SnGeS2 (Pmc2_1); r2SCAN+rVV10; electron effective mass m*: 0.40 m_0
Lu2RuZn intermetallic (Fm-3m); linear response in r2SCAN; EPC constant λ calculated with r2SCAN: 0.32
lithium bismuth copper chloride (Li2BiCuCl6) (R3); r2SCAN+rVV10; static εr: 10.6
thallium hafnium fluoride (Tl2HfF6) (R3m); DFT (r2SCAN); mean atomic volume: 23.2 Å^3/atom